beta-quartz SiO2, (10-10) plane strained biaxially by +1.6%; GGA-PBE; unit-cell parameter c: 5.677 angstrom; mass density: 2.335 g/cm³; average nearest-neighbor distance ⟨d_NN⟩: 1.629 angstrom; shortest Si–neighbor distance in the first coordination shell: 1.627 angstrom; distance from silicon to the furthest atom in its first coordination sphere: 1.634 angstrom; out-of-plane strain normal to (10-10): -1.631 %; vs experimental value: unstrained SiO2 (high quartz (hexagonal, called α in source), P6222): density = 2.533 g/cm³ (high-temperature form); unstrained SiO2 (β-quartz, P6222): a = 5.01, c = 5.446 Å
monoclinic NbBiAlLiO6 [No. 6]; CHGNet 0.3.0 (machine-learned potential) (remark: doubtful: it relaxed to a cell whose proportions differ from the given one's by over 8%; without LO-TO splitting); highest Γ-point phonon frequency: 732 cm⁻¹
tetragonal Nb2CaSrO6 [No. 121]; GGA-PBEsol; cell volume per atom: 12.6 A^3/atom
Al2CS [P3m1], -2.4% biaxial strain in the (11-20) plane; GGA-PBEsol; CBM effective mass: 0.37 m_e